| crystal | case | method | remark | segregation energy from a substitutional site in bulk Cu (negative if bound) (most stable site) [eV] |
|---|---|---|---|---|
| silicon at a Σ = 17 (410)[001] symmetrical tilt boundary in an fcc copper bicrystal | solute concentration at the boundary of 1 atom/0.79 nm² | r2SCAN | this method missed its lab check | -0.33 |